Calculated properties

orthorhombic ordered AgBr0.75Cl0.25 (space group Amm2)
functional: LDA
electron effective mass: 0.19 electron masses

rhombohedral Pb3SrS4 (space group R-3m), +0.5% uniaxial deformation along [1-100]
functional: Hartree-Fock+SOC
energy relative to the unstrained cell: 0.157 meV/atom
uniaxial stress, positive in tension: 0.348 GPa

InAlN2 (space group R-3m), +1.2% biaxial strain in the (0001) plane
functional: PBEsol
volume: 11 Å³ per atom

monoclinic Al4GaInN3P3 (space group Cm), +3% [100] uniaxial strain, lateral dimensions fixed
functional: PBEsol
calculated band gap: 0.0 eV